Crystal & Space group & System & Method & Remark & Result \\
\hline
β-Ga$_2$O$_3$ & - & pair made of a substitutional sulfur impurity at the oxygen site and a substitutional iron impurity at the gallium site, lowest-energy configuration for each charge state & HSE06 & the supercell may bias an open shell's anisotropy; not checked against measurements & defect level E(0/-1) − E$_v$, hydrostatic strain with ΔV/V₀ = -1.5% 3.618 eV; defect level E(0/-1) − E$_v$, hydrostatic strain with ΔV/V₀ = +1.5% 3.520 eV; Fermi level above E$_V$ at which the stable charge state changes between 0 and -1, with -2% biaxial strain in the (001) plane 3.651 eV; Fermi level above E$_V$ at which the stable charge state changes between 0 and -1, with +2% biaxial strain in the (001) plane 3.363 eV; thermodynamic transition level ε(0/-1) relative to the valence band maximum, uniaxial stress along [100] giving -1% strain 3.574 eV; thermodynamic transition level ε(0/-1) relative to the valence band maximum, uniaxial stress along [100] giving +1% strain 3.562 eV \\
initially bare rutile TiO2(110), after replacing 3.5 O per nm² by S & - & reaction O(surface) + 1/2 S2(g) → S(surface) + 1/2 O2(g), surface area of 1.15 nm² per cell & r2SCAN+rVV10 & not checked against measurements; sensitive to the slab's thickness & average reaction energy from zero to this coverage 2.27 eV \\
cubic B1 N1 & F$\bar{4}$3m & boron-on-nitrogen antisite, total spin moment of 1 μB in the -1 charge state and 0 μB in the -2 charge state & r²SCAN & such energies were too low in their lab check & vertical emission energy for radiative capture of an electron by the defect in charge state -1 0.94 eV; vertical optical ionization energy, electron to the conduction band, initial charge state -2 2.42 eV; vertical luminescence energy for valence-band hole capture, initial defect charge -2 2.57 eV; vertical hole photoionization energy of the defect in charge state -1 4.05 eV \\
reaction Sc(acac)3* → Sc(acac)2* + acac* on Al/Sc-terminated Al3Sc(111) precovered with 10.3 Sc per nm² & - & 2.03 nm² cell, acac: acetylacetonate & harmonic transition-state theory on RPBE//rev-vdW-DF2 & the surface itself rearranges; it may split as it lands; the saddle has no imaginary mode on a rigid slab; may be too fast, as any rise to the separated fragments isn't counted & log10(k$_f$/s⁻¹) at 200 °C 6.7; log10(k$_f$/s⁻¹) at 300 °C 7.9; log10(k$_f$/s⁻¹) at 400 °C 8.7 \\
GeSe$_2$ in the amorphous state & - & reaction Ge-Se + HBr → Ge-Br + H-Se of one molecule with one Ge-Se bond, lowest located in a site search for this bond type & PBE0-D3(BJ) on r2SCAN+rVV10 geometries & barely checked against measurements; a learned potential made the glass; probably about 0.2 eV too low, to judge by coupled cluster on molecules & transition-state energy relative to the gas-phase molecule and pristine glass 0.06 eV \\
clean monoclinic HfO$_2$(001) slab & - & surface Hf atom (bonded to 4 O, and to 2 F of the adsorbate; 0.8 Å below the adsorbate-free surface's top heavy atom) beside reacted BF3 (split into BF2 (on Hf and O) and F (on Hf)), at a coverage of 0.95/nm² & r2SCAN on r2SCAN+rVV10 geometries & the surface is metastable, as it has a lower form; other products may be lower & initial-state Bader charge of Hf (no core hole) 2.64 e; Hf Bader charge (core-hole state, incl. hole charge) 2.81 e \\
Co2Si & Pnma & randomly placed Si vacancies, 6.2 per 100 lattice sites, or 19% of the Si sites, begun with parallel moments, atoms at rest, averaged over directions & r2SCAN + Kubo-Greenwood on PBEsol geometries & may be somewhat high, as the method gives the perfect crystal a resistivity too; unreliable and perhaps mostly an artifact, as the method gives even the perfect crystal a sizable resistivity; the host has few or slow carriers, so it may be off severalfold; any ferromagnetism of this host is weak, and may not be real; not fully relaxed; this functional tends to overestimate metals' moments & ρ$_0$↑ (↑ = spin parallel to the starting moments) 140 micro-ohm cm; spin-down residual resistivity (spin antiparallel to the initial moments) 440 micro-ohm cm \\
tetragonal (P42/nmc) Hf0.5Zr0.5O2 with Si on 6.25% of the cation sites and Ce on 6.25% of the cation sites & - & stress-free, one quasi-random Hf14Zr14Si2Ce2O64 cell & HSE06 & the same calculation in r2SCAN+rVV10 missed its lab check; the tetragonal cell is distorted, and is tetragonal only on average; the cell is held, and may deform if free; linear only in small fields; functionals disagree widely & average clamped static dielectric constant 32.7; lowest eigenvalue of the clamped static dielectric tensor 19.4; intermediate principal component of the static permittivity tensor (clamped) 39.1; largest principal static dielectric constant at fixed strain 39.6 \\
a-InZnO (In:Zn = 1:2) & - & In atom (bonded to 6 O; 2.25 Å from the defect) at an O vacancy with two H 4.1 and 4.2 Å away (charge 0; as two H on metals; the missing O was bonded to 4 In; the metals nearest to the vacant site are In at 2.3 Å, In at 2.6 Å, In at 2.6 Å, In at 2.8 Å and Zn at 3.0 Å) & HSE06 on r2SCAN geometries & such values missed their lab check, which had only other elements; a learned potential made the glass & ¹¹⁵In nuclear quadrupole coupling constant (C_Q) -140 MHz \\
θ-Al$_2$O$_3$ & - & pair made of a substitutional silicon impurity at the aluminum site and a substitutional hafnium impurity at the aluminum site, lowest-energy configuration for each charge state & HSE06 & not checked against measurements & relaxation volume of the defect with charge -1, electron chemical potential at the VBM 13.9 Å^3; relaxation volume in charge state -1 with the Fermi level at the conduction band minimum 6.6 Å^3 \\
SiFCH$_3$(ads) → CH$_3$(ads) + SiF(ads) on Mo$_5$Si$_3$(110) with Si termination & - & - & optB88-vdW//rev-vdW-DF2 & the same calculation in rev-vdW-DF2 missed its lab check & energy barrier for the surface reaction from the adsorbed initial state 1.55 eV \\
a-GaZnO (Ga:Zn = 1:1) & - & Ga atom (bonded to 4 O; 3.54 Å from the defect) at an O vacancy holding one H (charge +1; as H on metal; the missing O was bonded to 1 Ga and 2 Zn; nearest metals Zn at 1.6 Å, Zn at 1.9 Å, Ga at 2.8 Å, Ga at 3.2 Å and Ga at 3.4 Å) & r²SCAN & not checked against measurements; a learned potential made the glass; includes a lasting rearrangement of the glass; without the cell's charged background, about 0.2 eV higher per unit of positive charge; with the core hole its sign may differ & initial-state ΔBE(Ga 1s) vs. the Ga mean in the defect-free film 0.05 eV; initial-state ΔBE(Ga 1s) vs. the same atom without the defect 0.09 eV \\
normal Ge-Ge bond near the interface between Ge(001) and GeO$_2$ & - & 1.1 Å into the Ge from interface 1, total charge 0, reaction: Ge-Ge + HCl → Ge-Cl + H-Ge & r2SCAN + transition-state theory with a kT/h prefactor & one path at one site in one model; may include a change elsewhere in the stack; an end point may not be fully relaxed; not checked against measurements & common logarithm of the forward rate coefficient in s⁻¹, with zero-point correction, at 125 °C -9.1; common logarithm of the forward rate coefficient in s⁻¹, with zero-point correction, at 400 °C 0.1 \\
free-standing (001) slab of polar orthorhombic (Pca21) Hf$_{0.5}$Zr$_{0.5}$O$_2$ with 3 cation layers & - & P ∥ c, alt. Hf/Zr planes, F⁻ ads. on (+) face, O swapped for F on (−) face, 1 each per 26 Å² & HSE06 on r2SCAN+rVV10 geometries & not checked against measurements; the bare film is only metastable & per-pair energy of placing charges on the bare film's surfaces by reaction with HF and elimination of H$_2$O (negative means energetically favourable) -3.870 eV; IE shift vs. bare film (from bulk E$_v$, avg. of both faces) -0.03 eV \\
monolayer GaSe-type AlSe on a polar monolayer of CuInP2Se6 & - & √3×√3 on 1×1 cells, rotated by 30°, the polar layer strained to fit, the polar layer's dipole away from GaSe-type AlSe, which lies on its side without the Cu & optB86b-vdW & not checked against measurements; sensitive to the choice of valence shells & interlayer binding energy E$_b$ 19.54 meV/Å^2; van der Waals gap (distance between facing atomic planes) 3.250 angstrom \\
(10$\bar{1}$0) face of AlN whose topmost Al atoms each carry one NH$_2$ and whose topmost N atoms each carry one H & - & band of the scissor of NH2 bonded to Al and Hf (one mode per cell) at the reacting site after the step N-H* + N-Hf(NH2)3* → (N)2Hf(NH2)2* + NH3 (earlier: HfCl4 binds at N-H and loses Cl as HCl, then NH3 replaces the grafted group's Cl with NH2, releasing HCl (three times)), in-plane cell area of 0.9 nm² & rev-vdW-DF2 & not checked against measurements; the product may have lower forms & infrared band strength per cell for out-of-plane polarisation 2.7 km/mol \\
Ti & P63/mmc & Zn migration by the interstitial mechanism & RPBE on r2SCAN geometries & not checked against measurements & solution energy at the highest saddle point, relative to bulk Zn 2.52 eV; ΔE (true interstitial − most stable form, on a host atom's site) 0.30 eV \\
amorphous SiO$_2$ after drying, with 1.4 free OH/nm² and exposed, strained Si centers & - & C atom (bonded to 2 H, C and Al; one of 3 alike) of intact adsorbed AlEt3, at a coverage of 0.69/nm² & HSE06 ΔSCF on r2SCAN+rVV10 geometries & not checked against measurements; one small patch, and a learned potential made the glass; the surface is metastable, as it has a lower form; at best metastable, as a reacted form is lower & ΔBE(C 1s) vs. C bonded to 2 H, C and Al in AlEt3(g) -1.14 eV \\
adsorbed SiBrI$_2$ on Sc–Si-terminated ScSi(010) (lattice constants ordered c < a < b) & - & - & rev-vdW-DF2 & some starts fell apart, so it may be short-lived & adsorbate net charge from Bader charge analysis -1.07 e; work function shift on adsorption at 1 adsorbate per 1.16 nm² 1.12 eV; top harmonic vibrational frequency of the adsorbed species 336 1/cm \\
H loss from adsorbed NH$_3$ to give NH$_2$* and H* on the Al/Ni termination of NiAl(110) after preadsorption of 6.4 NH/nm² & - & in-plane cell area 0.94 nm² & harmonic transition-state theory on optB88-vdW//rev-vdW-DF2 & the same calculation in rev-vdW-DF2 missed its lab check on clean surfaces' barriers; the surface itself rearranges & log10(k$_f$/s⁻¹) at 200 °C 4.2; log10(k$_f$/s⁻¹) at 300 °C 5.7; log10(k$_f$/s⁻¹) at 400 °C 6.8 \\
Al(hfac)Cl2 adsorbed on Al/Cu-terminated θ-CuAl2(101) & - & hfac: hexafluoroacetylacetonate & rev-vdW-DF2 & the surface itself rearranges & length of the longest C-C bond within the adsorbed species 1.52 angstrom; longest C-F bond length in the adsorbate 1.37 angstrom \\
gas-phase silylation MoHCp(CO)3 + SiH4 → MoH(SiH3)(CO)3 + CpH & - & - & r2SCAN-D4//ωB97X-D3(BJ) & not checked against measurements; a species has a lower, rearranged form; an atom bridges the metal and another atom in the product & Δ$_r$H(298 K) 247.3 kJ mol⁻¹ \\
aqueous dissociation step [Ag(C$_3$H$_2$O$_4$)(H$_2$O)$_2$]⁻ = [Ag(C$_3$H$_2$O$_4$)(OH)]²⁻ + H$_2$O + H⁺ & - & ligand, in any protonation state: malonate & LC-ωPBE-D3(BJ)/SMD//B3LYP-D4 with no outer waters and a literature proton hydration energy & the same calculation in ωB97M-V/SMD missed its lab check; the method's mean absolute error on like measurements is 4.1 log units & pKa value at 25 °C 13.0 \\
clean Cu(111) & - & N atom (bonded to 3 C, and to Cu of the surface) of intact adsorbed (3-dimethylaminopropyl)dimethylindium, at a coverage of 1.14/nm² & r2SCAN ΔSCF on r2SCAN+rVV10 geometries & its lab check passed, but had no case like this; partly dissociated, with a bond stretched by over 18%; at best metastable, as a reacted form is lower & N 1s BE (vs. E$_F$, one-point calibration to experiment) 399.54 eV \\
a-InGaO (In:Ga = 1:1) & - & Ga atom (bonded to 5 O; 3.99 Å from the defect) at an O vacancy holding one H (charge +1; as H on metal; the missing O was bonded to 3 In and 1 Ga; nearest metals In at 2.5 Å, In at 2.5 Å, In at 2.7 Å, Ga at 2.7 Å and In at 3.0 Å) & r²SCAN & such values missed their lab check; a learned potential made the glass; includes a lasting rearrangement of the glass & ⁷¹Ga QCC (C_Q) 18.0 MHz; asymmetry η$_Q$ of the quadrupole coupling tensor 0.39 \\
single ruthenium adatom at an A-type step, with its square microfacet, on Au(111) & - & - & r2SCAN+rVV10 & the adatom is metastable, as it's lower once it enters or rearranges the surface & energy change for attachment to the step from the lower terrace, relative to the terrace site -1.059 eV \\
zircon-type HfSiO$_4$ & - & pair made of a vacancy on the oxygen sublattice and a substitutional boron impurity at the silicon site, charge 0, spin 1/2, about Cs symmetry, nucleus: Hf with 7 O at 2.10 to 2.26 Å, with the most spin & HSE06 & hardly checked against measurements for such a metal; the orbital term is left out, and may be large; the isotropic part lacks core polarization & Hf-177 isotropic HFCC 173 MHz; ¹⁷⁷Hf dipolar HFC A$_{dip}$ (A∥ = A$_{iso}$ + 2A_dip) 14.1 MHz \\
CF$_2$ adsorbed on GaN(10$\bar{1}$0) with one NH$_2$ on each top Ga and one H on each top N & - & non-dissociative adsorption, θ = 1.01 nm⁻² & rev-vdW-DF2//r2SCAN+rVV10 & not checked against measurements; at best metastable, as a reacted form is lower in r2SCAN+rVV10 & E$_{slab}$+ads − E$_{slab}$ − E$_{ads}$,free -1.12 eV \\
gas-phase dissociation Zr(vinyl)(NMe2)3⁺ (rearranged) → Zr(vinyl)(NMe2)2⁺ + NMe2 & - & - & ωB97M-V//ωB97X-D3(BJ) & not checked against measurements & 0 K dissociation energy 2.16 eV \\
unsaturated bond on a Si atom bonded to three N atoms, close to the interface of Si$_3$N$_4$ on the polar faces of Al$_{0.25}$Ga$_{0.75}$N & - & 1.0 Å into the amorphous Si3N4 from interface 2, the N face, (000-1), of Al0.25Ga0.75N against Si3N4, total charge 0, reaction: Si-H + H′2 → Si-H′ + HH′ & HSE06 + transition-state theory with a kT/h prefactor & one path at one site in one model; not checked against measurements & common logarithm of the forward rate coefficient in s⁻¹, with zero-point correction, at 125 °C -8.9; common logarithm of the forward rate coefficient in s⁻¹, with zero-point correction, at 400 °C 0.2; log10(k$_{reverse}$ [s⁻¹]) at 125 °C, incl. ZPE -17.8; log10(k$_{reverse}$ [s⁻¹]) at 400 °C, incl. ZPE -5.0 \\
LiNbO3-type LiTaO$_3$ & - & substitutional niobium impurity at the lithium site & HSE06 & - & nearest-neighbour distance d$_{NN}$ of Nb (neighbour: O), charge +1 2.08 angstrom; Nb off-site displacement, q = +1 0.38 angstrom; nearest-neighbour distance d$_{NN}$ of Nb (neighbour: O), charge 0 2.18 angstrom; Nb off-site displacement, q = 0 0.38 angstrom; nearest-neighbour distance d$_{NN}$ of Nb (neighbour: O), charge -1 2.17 angstrom; Nb off-site displacement, q = -1 0.41 angstrom \\
bixbyite In$_2$O$_3$ & - & substitutional arsenic impurity at the oxygen site, spin state with total moment 0 μB for defect charge +3 and 1 μB for defect charge +2, metastable form of the defect at charge +3 & r²SCAN & it has rearranged away from the named sites; a lower electronic state was found; one charge is never the lowest (negative U); one vibration describes it poorly; such values missed their lab check & Huang–Rhys factor for lattice relaxation after the charge-state change +2 → +3, evaluated in charge state +3 36; effective phonon energy at charge +3, +3/+2 configuration coordinate 48 meV; effective phonon energy at charge +2, +3/+2 configuration coordinate 33 meV \\